First-principles data

rhombohedral CdZnSeTe in R3m, no. 160, substitutional Ag on the Zn site (Ag_Zn), 1/7 substitution
functional: r²SCAN
substitution energy: 1.69 eV

trigonal InGaAlP3 in P3m1, no. 156, substitutional Mg on the In site (Mg_In), biaxially strained by +1% in the ordered crystal's own (0001) plane, 1 out of 4
functional: GGA-PBE
remark: doubtful: it includes the strain energy of another functional's geometry
substitution energy: 0.07 eV

In2GaP2Bi in P3m1, Si substituting for Bi, 1 in 4
functional: r²SCAN
remark: doubtful
substitution energy: 0.10 eV

tetragonal LuAsO4 in I41/amd, no. 141, substitutional P on the As site (P_As), 1/8 substitution
functional: GGA-PBE
remark: doubtful: it includes the strain energy of another functional's geometry
substitution energy: -4.27 eV

loellingite FeAs2, substitutional Rh on the Fe site (Rh_Fe), 1/8 substitution
functional: GGA-PBEsol
substitution energy: -0.34 eV

Zn6SSe5 in P3m1, N substituting for S, 1 in 4
functional: GGA-PBE
remark: doubtful: it includes the strain energy of another functional's geometry
substitution energy: 3.40 eV

rhombohedral Bi3SbTe6 in R3m, no. 160, substitutional Hf on the Bi site (Hf_Bi) (site 2 of 3), 1/12 substitution
functional: rVV10
substitution energy: -0.80 eV

rock-salt GeC, substitutional N on the C site (N_C), 1/16 substitution
functional: SevenNet-l3i5 (machine-learned potential)
substitution energy: -1.77 eV